Relaxed structures from a DFT study of Ga on Mg's site next to a vacancy of Mg in MgO (Fm-3m)

They can include metastable forms and reference structures, such as a clean host or a free molecule. Learned potentials proposed many of the starting structures, and made any amorphous part.

A periodic cell (GaMg78O80, charge -1), relaxed in DD-r2SCAN (33.3% exact exchange):
159
Lattice="4.1658 8.3316 -8.3316 8.3316 8.3316 4.1658 8.3316 -8.3316 4.1658" pbc="T T T"
Mg 4.1 6.233 -6.281
Mg 8.331 6.246 -6.246
O 6.255 6.253 -6.241
Mg 6.254 8.327 -6.245
Mg 8.341 10.426 -6.238
O 8.334 2.081 -4.166
Mg 10.405 2.108 -4.165
Mg 4.154 4.169 -4.173
O 6.246 4.162 -4.167
Mg 8.325 4.163 -4.167
O 10.421 4.166 -4.166
Mg 6.239 6.245 -4.173
O 8.331 6.247 -4.166
O 4.177 6.256 -4.154
Mg 10.413 6.25 -4.166
O 6.235 8.331 -4.174
Mg 8.327 8.333 -4.167
O 10.411 8.321 -4.168
O 8.317 10.395 -4.168
Mg 10.412 10.398 -4.166
O 10.418 12.364 -4.165
Mg 12.425 12.545 -4.165
O 2.081 4.152 -4.146
O 12.497 0.001 -2.152
Mg 10.399 -0.064 -2.115
O 8.341 0 -2.091
O 2.077 2.075 -2.078
Mg 4.167 2.084 -2.085
O 6.249 2.077 -2.085
Mg 8.337 2.074 -2.088
O 10.418 2.091 -2.076
Mg 12.491 2.089 -2.078
O 14.574 2.078 -2.086
O 4.164 4.162 -2.082
Mg 6.247 4.158 -2.085
O 8.332 4.165 -2.087
Mg 10.41 4.165 -2.075
O 12.492 4.16 -2.09
Mg 14.591 4.175 -2.07
O 6.251 6.249 -2.09
Mg 8.331 6.247 -2.085
O 10.414 6.247 -2.084
O 14.561 6.247 -2.096
Mg 12.496 6.25 -2.083
O 8.328 8.328 -2.088
Mg 10.412 8.332 -2.08
O 12.491 8.329 -2.081
Mg 14.586 8.323 -2.072
O 16.671 8.332 -2.072
Mg 8.339 10.425 -2.094
O 10.412 10.396 -2.069
Mg 12.487 10.421 -2.091
O 14.58 10.415 -2.081
Mg 16.668 10.406 -2.076
O 12.497 12.505 -2.09
Mg 14.57 12.501 -2.089
Mg 10.409 12.56 -2.147
Mg 16.727 6.244 -2.018
Mg 6.26 -2.084 -0.012
O 8.319 -2.084 0.019
Mg 10.409 -2.087 0.021
O 2.027 0.014 0.002
Mg 4.182 0.005 -0.001
O 6.251 -0.001 -0.005
Mg 8.339 -0.008 -0.005
O 10.422 0.013 0.012
Mg 12.488 -0.007 0.013
Mg 2.088 2.087 0.004
O 4.159 2.076 0
Mg 6.253 2.09 0.007
O 8.333 2.082 0
Mg 10.408 2.077 -0.002
O 12.495 2.071 -0.006
Mg 14.588 2.094 -0.001
Mg 4.176 4.174 0.011
O 6.25 4.151 -0.018
Mg 8.32 4.169 0.007
O 10.412 4.165 0.003
Mg 12.494 4.162 0.003
O 14.559 4.152 -0.001
Mg 16.729 4.232 0
Mg 6.244 6.244 -0.019
Mg 10.406 6.246 0.01
O 12.486 6.248 -0.001
Mg 14.564 6.247 0
O 8.345 6.256 -0.01
O 16.53 6.252 0
Mg 8.322 8.326 -0.013
O 10.402 8.331 0.011
Mg 12.494 8.336 -0.001
O 14.561 8.343 0.001
Mg 16.712 8.26 0.001
Ga 20.756 8.259 0.001
O 18.834 8.453 0.001
Mg 10.412 10.424 -0.008
O 12.494 10.416 0
Mg 14.585 10.403 -0.003
O 6.254 6.253 1.946
Mg 16.727 6.244 2.019
O 4.166 -4.165 2.084
Mg 6.248 -4.166 2.076
O 8.33 -4.172 2.095
Mg 10.416 -4.17 2.085
O 6.244 -2.085 2.084
Mg 8.33 -2.082 2.084
O 10.411 -2.084 2.091
Mg 12.496 -2.085 2.086
O 4.16 -0.003 2.074
Mg 6.252 0.001 2.078
O 8.333 -0.002 2.085
Mg 10.413 0.005 2.09
O 12.498 0.003 2.087
Mg 14.578 0.005 2.081
O 6.248 2.065 2.069
Mg 8.321 2.09 2.093
O 10.413 2.087 2.086
Mg 12.496 2.084 2.087
O 14.578 2.084 2.083
O 4.164 4.163 2.081
Mg 6.244 4.229 2.147
O 8.331 4.174 2.092
Mg 10.404 4.171 2.092
O 12.492 4.163 2.086
Mg 14.59 4.174 2.073
O 16.662 4.163 2.085
Mg 8.266 6.234 2.117
Mg 12.497 6.246 2.082
O 14.561 6.249 2.095
O 10.42 6.253 2.08
Mg 10.418 8.325 2.081
O 12.488 8.334 2.092
Mg 14.59 8.321 2.072
O 18.75 6.253 2.222
O 8.331 8.332 2.154
O 8.345 -6.303 4.167
Mg 8.337 -4.153 4.169
O 10.408 -4.174 4.167
O 8.328 -2.083 4.164
Mg 10.426 -2.082 4.178
O 12.486 -2.083 4.151
Mg 8.336 0.001 4.169
O 10.418 0 4.171
Mg 12.502 -0.009 4.176
O 14.588 0.014 4.156
O 8.343 2.066 4.167
Mg 10.404 2.09 4.171
O 12.495 2.082 4.169
Mg 14.58 2.079 4.169
O 16.661 2.073 4.174
O 10.412 4.169 4.168
Mg 12.498 4.16 4.166
O 14.579 4.164 4.165
Mg 16.672 4.174 4.155
Mg 10.438 6.239 4.168
O 8.452 6.337 4.167
O 12.494 6.256 4.169
O 14.584 2.091 6.243
Mg 16.656 2.089 6.245
Mg 14.565 -0.064 6.282

A periodic cell (GaMg78O80, charge -1), relaxed in r2SCAN:
159
Lattice="4.2038 8.4076 -8.4076 8.4076 8.4076 4.2038 8.4076 -8.4076 4.2038" pbc="T T T"
Mg 4.137 6.291 -6.338
O 6.312 6.31 -6.297
Mg 8.407 6.304 -6.304
Mg 6.31 8.402 -6.303
Mg 8.418 10.521 -6.295
O 8.41 2.1 -4.204
Mg 10.501 2.128 -4.203
O 2.1 4.19 -4.184
Mg 4.192 4.207 -4.211
O 6.303 4.2 -4.206
Mg 8.401 4.201 -4.206
O 10.516 4.205 -4.204
O 4.215 6.313 -4.192
Mg 6.295 6.303 -4.211
O 8.407 6.304 -4.204
Mg 10.508 6.307 -4.204
O 6.292 8.407 -4.212
Mg 8.403 8.409 -4.206
O 10.506 8.397 -4.206
O 8.392 10.49 -4.206
Mg 10.507 10.493 -4.204
O 10.513 12.477 -4.203
Mg 12.538 12.657 -4.203
O 12.61 0 -2.166
Mg 10.504 12.675 -2.167
Mg 10.495 -0.065 -2.134
O 8.417 0 -2.111
O 2.096 2.094 -2.096
Mg 4.205 2.103 -2.103
O 6.307 2.096 -2.104
Mg 8.414 2.093 -2.107
O 10.513 2.11 -2.095
Mg 12.604 2.108 -2.097
O 14.707 2.097 -2.105
O 4.202 4.199 -2.101
Mg 6.304 4.196 -2.104
O 8.408 4.203 -2.106
Mg 10.505 4.203 -2.094
O 12.606 4.198 -2.109
Mg 14.724 4.213 -2.089
O 6.308 6.306 -2.109
Mg 8.407 6.304 -2.104
O 10.509 6.304 -2.104
Mg 12.61 6.307 -2.102
O 14.694 6.305 -2.115
O 8.404 8.404 -2.108
Mg 10.507 8.409 -2.099
O 12.605 8.405 -2.1
Mg 14.719 8.399 -2.091
O 16.824 8.408 -2.091
Mg 8.415 10.52 -2.114
O 10.507 10.491 -2.088
Mg 12.6 10.516 -2.11
O 14.713 10.51 -2.1
Mg 16.82 10.501 -2.095
O 12.61 12.62 -2.11
Mg 14.703 12.615 -2.108
Mg 16.88 6.301 -2.036
Mg 6.318 -2.103 -0.013
O 8.394 -2.103 0.019
Mg 10.504 -2.107 0.021
O 2.051 0.014 0.002
Mg 4.222 0.005 -0.001
O 6.309 -0.001 -0.005
Mg 8.415 -0.009 -0.005
O 10.517 0.013 0.013
Mg 12.602 -0.007 0.015
Mg 2.106 2.105 0.004
O 4.197 2.095 0
Mg 6.31 2.109 0.007
O 8.409 2.101 0
Mg 10.503 2.096 -0.002
O 12.609 2.09 -0.006
Mg 14.721 2.113 -0.001
Mg 4.214 4.212 0.011
O 6.307 4.189 -0.018
Mg 8.396 4.207 0.007
O 10.506 4.203 0.004
Mg 12.608 4.2 0.003
O 14.691 4.19 -0.001
Mg 16.882 4.271 0
Mg 6.301 6.301 -0.019
O 8.421 6.313 -0.011
Mg 10.5 6.304 0.01
O 12.6 6.305 -0.001
Mg 14.697 6.303 0
O 16.68 6.309 0
Mg 16.862 8.335 0
Ga 20.942 8.331 0.001
Mg 8.398 8.402 -0.015
O 10.497 8.407 0.011
Mg 12.608 8.412 -0.001
O 14.693 8.419 0.001
O 19.001 8.531 0.001
Mg 10.506 10.519 -0.008
O 12.608 10.512 0
Mg 14.718 10.498 -0.003
O 6.311 6.31 1.964
Mg 16.88 6.301 2.037
O 4.204 -4.203 2.103
Mg 6.305 -4.204 2.094
O 8.406 -4.21 2.114
Mg 10.511 -4.208 2.104
O 6.301 -2.103 2.104
Mg 8.406 -2.1 2.103
O 10.506 -2.103 2.11
Mg 12.61 -2.104 2.105
O 4.198 -0.003 2.093
Mg 6.309 0.001 2.097
O 8.409 -0.002 2.104
Mg 10.508 0.005 2.11
O 12.612 0.003 2.106
Mg 14.711 0.006 2.1
O 6.305 2.083 2.088
Mg 8.397 2.109 2.112
O 10.508 2.106 2.105
Mg 12.61 2.103 2.106
O 14.712 2.104 2.102
O 4.202 4.202 2.101
O 8.407 4.212 2.112
Mg 10.498 4.21 2.111
O 12.606 4.201 2.105
Mg 14.723 4.212 2.091
O 16.814 4.202 2.104
Mg 8.341 6.291 2.137
O 10.515 6.31 2.099
Mg 12.611 6.303 2.101
O 14.694 6.306 2.114
Mg 10.512 8.401 2.101
O 12.602 8.41 2.11
Mg 14.723 8.397 2.091
Mg 6.301 4.268 2.167
O 18.921 6.31 2.242
O 8.406 8.408 2.168
O 8.421 -6.354 4.205
Mg 8.413 -4.189 4.207
O 10.503 -4.212 4.206
O 8.404 -2.102 4.202
Mg 10.521 -2.101 4.216
O 12.6 -2.102 4.189
Mg 8.412 0.001 4.207
O 10.514 0 4.209
Mg 12.617 -0.009 4.214
O 14.721 0.014 4.194
O 8.419 2.085 4.205
Mg 10.5 2.109 4.209
O 12.609 2.101 4.208
Mg 14.713 2.098 4.208
O 16.813 2.092 4.212
O 10.507 4.207 4.207
Mg 12.612 4.198 4.204
O 14.713 4.203 4.203
Mg 16.824 4.212 4.193
Mg 10.534 6.297 4.206
O 12.609 6.313 4.207
O 8.529 6.39 4.205
Mg 14.698 -0.065 6.339
O 14.717 2.11 6.3
Mg 16.807 2.108 6.302

A periodic cell (GaMg78O80, charge +1, net moment 2 μB), relaxed in HSEsol:
159
Lattice="4.1752 8.3503 -8.3503 8.3503 8.3503 4.1752 8.3503 -8.3503 4.1752" pbc="T T T"
Mg 4.191 6.261 -6.266
O 6.277 6.278 -6.271
Mg 6.307 8.336 -6.228
O 8.352 8.439 -6.156
O 8.351 12.471 -6.249
O 8.339 2.084 -4.165
Mg 10.415 2.097 -4.174
Mg 4.179 4.168 -4.171
O 6.261 4.177 -4.174
Mg 8.344 4.18 -4.181
O 10.443 4.168 -4.173
O 4.183 6.267 -4.182
Mg 6.273 6.258 -4.173
O 8.351 6.265 -4.178
Mg 10.429 6.258 -4.172
Mg 12.517 8.349 -4.172
O 6.262 8.356 -4.165
O 10.44 8.356 -4.165
Mg 10.441 10.443 -4.16
O 8.352 10.454 -4.236
O 10.439 12.53 -4.178
Mg 8.351 8.341 -4.134
O 8.325 0 -2.058
Mg 10.434 -0.001 -2.088
O 12.559 0.008 -2.12
Mg 4.173 2.036 -2.051
O 2.099 2.084 -2.07
O 6.245 2.082 -2.07
Mg 8.331 2.087 -2.086
O 10.435 2.077 -2.086
Mg 12.523 2.088 -2.09
O 14.686 2.082 -2.095
O 4.173 4.177 -2.083
Mg 6.256 4.179 -2.09
O 8.346 4.168 -2.082
Mg 10.434 4.173 -2.087
O 12.532 4.159 -2.093
Mg 14.607 4.193 -2.084
O 6.265 6.265 -2.084
Mg 8.352 6.258 -2.083
O 10.435 6.257 -2.089
Mg 12.521 6.26 -2.09
O 14.617 6.259 -2.091
Mg 16.694 6.282 -2.082
Mg 6.264 8.349 -2.079
Mg 10.439 8.349 -2.085
O 8.35 8.36 -2.086
O 12.524 8.351 -2.097
Mg 14.609 8.353 -2.092
Mg 8.352 10.444 -2.065
O 10.429 10.445 -2.094
Mg 12.525 10.443 -2.09
O 14.607 10.436 -2.093
Mg 16.694 10.436 -2.083
Mg 10.44 12.531 -2.085
O 12.526 12.534 -2.095
Mg 14.621 12.522 -2.087
O 16.701 12.511 -2.078
O 10.433 -4.168 0.001
Mg 6.206 -2.126 -0.002
O 8.332 -2.062 0.002
Mg 10.455 -2.098 -0.001
O 2.085 0.005 0.004
O 6.264 0.005 0.006
Mg 8.469 -0.005 -0.002
O 10.469 0.001 -0.007
Mg 12.543 -0.002 0.004
Mg 2.127 2.127 -0.014
Mg 6.221 2.127 -0.013
O 8.319 2.058 0.008
Mg 10.456 2.097 -0.002
O 12.539 2.082 -0.016
Mg 14.612 2.093 0.016
Mg 4.174 4.22 -0.008
O 6.268 4.19 0.008
Mg 8.348 4.182 0
O 10.431 4.165 -0.001
Mg 12.527 4.184 0.008
O 14.616 4.172 -0.004
Mg 16.695 4.183 0.009
Mg 6.271 6.27 0.002
O 8.355 6.267 0.007
Mg 10.447 6.26 0
O 12.523 6.252 -0.013
Mg 14.597 6.263 0.003
O 16.693 6.261 0
Mg 18.772 6.255 0.004
Mg 20.756 8.346 -0.007
Mg 8.359 8.351 0.003
O 10.429 8.352 -0.015
Mg 12.523 8.35 -0.03
O 14.617 8.35 -0.014
Mg 16.68 8.353 0.001
O 18.757 8.35 0.008
Mg 10.448 10.441 0.001
O 12.521 10.449 -0.013
Mg 14.599 10.441 -0.002
O 4.174 2.199 0.089
Mg 4.176 -2.055 2.034
Ga 4.176 2.036 2.035
O 12.522 8.356 1.984
Mg 6.253 -4.18 2.09
O 8.35 -4.175 2.091
Mg 10.443 -4.169 2.085
O 6.25 -2.074 2.082
Mg 8.338 -2.088 2.084
O 10.434 -2.078 2.081
Mg 12.531 -2.085 2.084
Mg 6.222 -0.014 2.125
O 8.32 0.009 2.056
Mg 10.455 0 2.095
O 12.531 0 2.09
O 6.191 2.084 2.081
Mg 8.357 2.087 2.085
O 10.435 2.078 2.077
Mg 12.531 2.086 2.087
O 14.626 2.086 2.085
Mg 6.267 4.194 2.091
O 8.342 4.166 2.087
Mg 10.448 4.173 2.086
O 12.525 4.158 2.079
Mg 14.602 4.177 2.09
O 16.7 4.175 2.087
O 6.258 6.266 2.097
Mg 8.364 6.266 2.09
O 10.439 6.266 2.095
Mg 12.523 6.313 2.141
O 14.608 6.269 2.096
Mg 16.683 6.264 2.093
O 18.788 6.274 2.087
Mg 10.492 8.347 2.051
Mg 14.551 8.348 2.054
O 8.368 8.351 2.117
O 8.379 -6.292 4.186
Mg 8.351 -4.169 4.172
O 10.431 -4.16 4.179
O 8.343 -2.083 4.168
Mg 10.429 -2.08 4.172
O 12.525 -2.081 4.185
O 10.428 0 4.166
Mg 12.525 0.003 4.176
O 14.621 0 4.183
O 8.336 2.084 4.158
Mg 10.434 2.084 4.174
O 12.527 2.076 4.174
Mg 14.619 2.084 4.182
O 16.709 2.085 4.186
Mg 12.525 4.142 4.175
Mg 8.355 4.175 4.175
O 10.426 4.156 4.172
O 14.625 4.157 4.179
Mg 16.697 4.173 4.18
Mg 10.494 6.224 4.171
O 12.525 6.155 4.181
O 8.367 6.288 4.175
O 12.522 0.002 6.261
Mg 14.598 0.003 6.255
O 14.618 2.079 6.275
Mg 16.71 2.086 6.266

A periodic cell (GaMg78O80, net moment 1 μB), relaxed in HSEsol:
159
Lattice="4.1752 8.3503 -8.3503 8.3503 8.3503 4.1752 8.3503 -8.3503 4.1752" pbc="T T T"
Mg 4.111 6.249 -6.298
O 6.269 6.267 -6.258
Mg 8.35 6.261 -6.26
Mg 6.267 8.342 -6.262
O 8.352 2.094 -4.175
Mg 10.438 2.124 -4.174
O 2.085 4.161 -4.16
Mg 4.165 4.179 -4.184
O 6.259 4.173 -4.179
Mg 8.344 4.18 -4.177
O 10.448 4.179 -4.173
O 4.181 6.27 -4.172
Mg 6.252 6.26 -4.185
O 8.35 6.262 -4.176
Mg 10.435 6.265 -4.175
O 12.532 6.263 -4.167
O 6.247 8.349 -4.185
Mg 8.345 8.345 -4.177
O 10.438 8.339 -4.174
Mg 12.531 8.353 -4.171
O 8.333 10.413 -4.177
Mg 10.442 10.412 -4.174
O 10.421 12.404 -4.174
Mg 12.454 12.576 -4.173
O 12.521 0.001 -2.158
Mg 10.425 -0.054 -2.115
Mg 6.28 -0.003 -2.092
O 8.362 -0.005 -2.102
O 2.084 2.078 -2.083
Mg 4.177 2.087 -2.091
O 6.266 2.078 -2.095
Mg 8.358 2.091 -2.083
O 10.442 2.098 -2.08
Mg 12.519 2.093 -2.084
O 14.609 2.085 -2.088
O 4.173 4.169 -2.09
Mg 6.261 4.17 -2.093
O 8.349 4.177 -2.09
Mg 10.43 4.178 -2.079
O 12.529 4.175 -2.089
Mg 14.626 4.174 -2.084
O 16.697 4.176 -2.084
O 6.262 6.263 -2.096
Mg 8.347 6.261 -2.091
O 10.436 6.262 -2.087
Mg 12.511 6.264 -2.093
O 14.633 6.261 -2.062
O 8.345 8.346 -2.092
Mg 10.433 8.349 -2.084
O 12.529 8.342 -2.078
O 16.71 8.346 -2.071
Mg 14.625 8.35 -2.084
Mg 8.358 10.435 -2.088
O 10.435 10.42 -2.075
Mg 12.516 10.445 -2.096
O 14.615 10.435 -2.082
O 12.52 12.534 -2.098
Mg 14.603 12.533 -2.095
Mg 10.432 12.58 -2.143
Mg 6.272 -2.089 0.001
O 8.337 -2.088 0.022
Mg 10.44 -2.091 0.027
O 2.033 0.013 0
Mg 4.193 0.003 -0.003
O 6.27 -0.006 -0.009
Mg 8.36 0.003 0.006
O 10.445 0.014 0.009
Mg 12.516 -0.006 0.012
Mg 2.091 2.087 0.002
O 4.17 2.078 -0.003
Mg 6.268 2.094 0.006
O 8.35 2.088 0.002
Mg 10.431 2.085 0
O 12.53 2.084 -0.007
Mg 14.616 2.084 -0.001
Mg 16.755 4.135 0.001
Mg 4.186 4.171 -0.001
O 6.26 4.163 -0.015
Mg 8.336 4.18 0.01
O 10.432 4.175 0.005
Mg 12.508 4.164 0.003
O 14.626 4.196 -0.001
Mg 6.264 6.259 -0.027
O 8.354 6.271 -0.003
Mg 10.417 6.261 0.012
O 12.501 6.262 -0.001
Mg 14.5 6.256 -0.001
O 16.698 6.264 0.001
Mg 8.339 8.344 -0.012
O 10.423 8.349 0.012
O 14.638 8.318 0.001
Ga 20.802 8.279 0.001
Mg 12.509 8.359 -0.001
Mg 16.763 8.377 0.001
O 18.86 8.471 0.001
Mg 10.435 10.445 -0.007
O 12.531 10.43 -0.001
Mg 14.618 10.44 -0.004
O 6.248 6.268 1.964
O 4.177 -4.172 2.086
Mg 6.263 -4.173 2.082
O 8.351 -4.181 2.101
Mg 10.441 -4.181 2.089
O 6.262 -2.089 2.091
Mg 8.35 -2.086 2.093
O 10.435 -2.088 2.095
Mg 12.525 -2.089 2.085
O 4.171 -0.005 2.076
Mg 6.268 -0.001 2.085
O 8.353 -0.001 2.093
Mg 10.437 0.008 2.095
O 12.525 0.005 2.09
Mg 14.611 0.003 2.084
Mg 4.185 2.085 2.087
O 6.26 2.071 2.076
Mg 8.34 2.097 2.099
O 10.437 2.094 2.091
Mg 12.523 2.09 2.091
O 14.613 2.092 2.083
Mg 6.256 4.229 2.144
O 8.343 4.186 2.101
Mg 10.423 4.182 2.098
O 12.53 4.179 2.084
Mg 14.625 4.174 2.086
O 16.699 4.177 2.085
Mg 8.283 6.249 2.127
O 10.441 6.268 2.085
Mg 12.512 6.26 2.092
O 14.634 6.262 2.06
Mg 16.762 6.257 2.124
Mg 10.438 8.344 2.087
O 12.527 8.345 2.088
O 18.776 6.268 2.214
O 8.343 8.35 2.161
O 8.363 -6.319 4.178
Mg 8.357 -4.162 4.178
O 10.434 -4.181 4.18
Mg 10.446 -2.086 4.175
O 12.511 -2.088 4.156
O 10.444 -0.002 4.184
Mg 12.532 0.003 4.174
O 14.618 0.012 4.168
O 8.358 2.076 4.179
Mg 10.427 2.099 4.179
O 12.524 2.089 4.177
Mg 14.613 2.084 4.179
O 16.698 2.078 4.184
O 10.436 4.18 4.177
Mg 12.526 4.172 4.174
O 14.616 4.179 4.171
Mg 16.71 4.172 4.176
Mg 10.459 6.255 4.178
O 12.532 6.271 4.169
O 8.463 6.351 4.177
Mg 12.584 -2.093 6.227
Mg 14.599 -0.054 6.292
Mg 12.532 2.092 6.26
O 14.616 2.097 6.258
Mg 16.694 2.092 6.26

A periodic cell (GaMg78O80, charge -1), relaxed in HSEsol:
159
Lattice="4.1752 8.3503 -8.3503 8.3503 8.3503 4.1752 8.3503 -8.3503 4.1752" pbc="T T T"
Mg 4.109 6.248 -6.295
O 6.269 6.267 -6.254
Mg 8.35 6.261 -6.26
Mg 6.267 8.345 -6.259
Mg 8.36 10.449 -6.252
O 8.353 2.085 -4.175
Mg 10.429 2.113 -4.175
O 2.085 4.161 -4.156
Mg 4.163 4.179 -4.182
O 6.26 4.171 -4.177
Mg 8.343 4.172 -4.177
O 10.445 4.176 -4.175
O 4.187 6.27 -4.164
Mg 6.253 6.259 -4.182
O 8.35 6.261 -4.175
Mg 10.437 6.264 -4.175
O 6.249 8.35 -4.183
O 10.435 8.34 -4.177
Mg 8.345 8.351 -4.177
O 8.335 10.419 -4.177
Mg 10.435 10.422 -4.175
O 10.441 12.392 -4.175
Mg 12.453 12.572 -4.174
O 12.525 0.001 -2.155
Mg 10.433 12.588 -2.151
Mg 10.423 -0.064 -2.119
O 8.36 0 -2.096
O 2.082 2.08 -2.082
Mg 4.176 2.089 -2.089
O 6.263 2.081 -2.089
Mg 8.356 2.078 -2.092
O 10.442 2.095 -2.08
Mg 12.519 2.093 -2.083
O 14.607 2.083 -2.091
O 4.174 4.171 -2.087
Mg 6.261 4.168 -2.09
O 8.351 4.175 -2.092
Mg 10.433 4.175 -2.08
O 12.52 4.169 -2.095
Mg 14.624 4.184 -2.075
O 6.265 6.263 -2.094
Mg 8.35 6.261 -2.09
O 10.438 6.261 -2.089
Mg 12.525 6.264 -2.088
O 14.594 6.262 -2.101
O 8.347 8.347 -2.093
O 12.519 8.348 -2.085
Mg 14.619 8.342 -2.077
Mg 10.435 8.351 -2.085
O 16.709 8.351 -2.077
Mg 8.358 10.448 -2.099
O 10.435 10.42 -2.073
Mg 12.515 10.444 -2.096
O 14.613 10.438 -2.086
Mg 16.705 10.429 -2.081
O 12.525 12.533 -2.095
Mg 14.603 12.529 -2.093
Mg 16.764 6.258 -2.023
Mg 6.274 -2.089 -0.012
O 8.337 -2.088 0.019
Mg 10.432 -2.092 0.021
O 2.032 0.014 0.002
Mg 4.192 0.005 -0.001
O 6.266 -0.001 -0.005
Mg 8.358 -0.008 -0.005
O 10.446 0.013 0.012
Mg 12.516 -0.007 0.013
Mg 2.092 2.091 0.004
O 4.168 2.081 0
Mg 6.267 2.094 0.007
O 8.352 2.087 0
Mg 10.432 2.082 -0.002
O 12.523 2.075 -0.006
Mg 14.621 2.098 -0.001
Mg 4.186 4.183 0.011
O 6.264 4.161 -0.017
Mg 8.338 4.179 0.007
O 10.435 4.174 0.004
Mg 12.522 4.171 0.003
O 14.591 4.162 -0.001
Mg 16.766 4.241 0
Mg 6.259 6.258 -0.019
O 8.364 6.27 -0.01
Mg 10.429 6.261 0.01
O 12.514 6.262 -0.001
Mg 14.596 6.26 0
O 16.567 6.266 0
Mg 8.341 8.345 -0.014
O 10.425 8.35 0.011
Mg 16.748 8.279 0.001
Ga 20.803 8.278 0.001
Mg 12.522 8.355 -0.001
O 14.594 8.362 0.001
O 18.875 8.472 0.001
Mg 10.435 10.447 -0.008
O 12.522 10.44 0
Mg 14.618 10.427 -0.003
O 6.267 6.267 1.95
Mg 16.764 6.258 2.024
O 4.175 -4.175 2.088
Mg 6.262 -4.175 2.08
O 8.349 -4.181 2.1
Mg 10.44 -4.18 2.09
O 6.258 -2.089 2.089
Mg 8.349 -2.086 2.089
O 10.435 -2.089 2.096
Mg 12.524 -2.089 2.091
O 4.169 -0.003 2.078
Mg 6.266 0.001 2.082
O 8.352 -0.002 2.09
Mg 10.436 0.005 2.095
O 12.526 0.003 2.092
Mg 14.611 0.006 2.086
O 6.262 2.069 2.073
Mg 8.34 2.094 2.097
O 10.437 2.092 2.09
Mg 12.524 2.089 2.091
O 14.611 2.089 2.088
O 4.173 4.173 2.086
O 8.35 4.183 2.097
Mg 10.427 4.181 2.097
O 12.52 4.172 2.09
Mg 14.622 4.184 2.077
O 16.699 4.173 2.09
Mg 8.285 6.248 2.122
O 10.443 6.267 2.084
Mg 12.525 6.26 2.086
O 14.594 6.263 2.1
Mg 10.441 8.344 2.086
Mg 14.623 8.34 2.077
O 12.516 8.352 2.096
Mg 6.258 4.238 2.152
O 18.792 6.267 2.227
O 8.35 8.351 2.157
O 8.364 -6.316 4.176
Mg 8.356 -4.162 4.178
O 10.431 -4.184 4.177
O 8.347 -2.088 4.173
Mg 10.449 -2.086 4.187
O 12.514 -2.088 4.16
Mg 8.355 0.001 4.178
O 10.442 0.001 4.18
Mg 12.531 -0.009 4.185
O 14.621 0.014 4.166
O 8.362 2.071 4.177
Mg 10.428 2.094 4.18
O 12.523 2.086 4.179
Mg 14.613 2.084 4.179
O 16.699 2.078 4.183
O 10.435 4.178 4.178
Mg 12.526 4.17 4.175
O 14.612 4.174 4.175
Mg 16.709 4.183 4.165
Mg 10.462 6.254 4.177
O 12.523 6.271 4.179
O 8.471 6.35 4.177
Mg 14.598 -0.064 6.296
O 14.617 2.096 6.257
Mg 16.693 2.093 6.259
